Calculated properties

Crystal  Space group  Theory  Total magnetic moment per atom [μ_B/atom]
ordered RaHf0.75Ti0.25O3  P4/mmm  hybrid DFT (HSE06)  0.00
Ac2GeO5  Pnma  DFT (r2SCAN)  0.00